| Compound | Space group | Theory | Formation energy per atom [eV per atom] | experimental value |
|---|---|---|---|---|
| Ag3Si3AsH3I3 | P-1 | r2SCAN | -0.1 | - |
| orthorhombic Cr2MnC2 | Pnma, #62 | r2SCAN | 0.0 | - |
| rhombohedral Ca6BeTh6F30 | R-3, #148 | r2SCAN+rVV10 | -4.1 | - |
| Ca2Rh3Ir3B4 | P2/m | r2SCAN | -0.7 | - |
| CeLuSb2 | R-3m | r2SCAN | -1.3 | - |
| orthorhombic YNi4Zn | Cmmm, #65 | r2SCAN | -0.4 | - |
| CsRbWMo2Tc3Sb3Se3 | P21/m | r2SCAN+rVV10 | -0.5 | - |
| tetragonal CoGa2 | P4/mmm, #123 | r2SCAN | -0.2 | - |
| tetragonal Cd2TiS4 | I-42m, #121 | HSE06+D3 | -0.9 | - |
| trigonal TlBa6Ru2Nb3O18 | P-3m1, #164 | r2SCAN+rVV10 | -2.7 | - |
| monoclinic TlGaO3 | C2/m, #12 | HSE06 | -1.2 | - |
| monoclinic K5As4 | P2_1/c, #14 | r2SCAN+rVV10 | -0.5 | K5As4 (C2/m): formation enthalpy -452.7 kJ/mol (298 K) |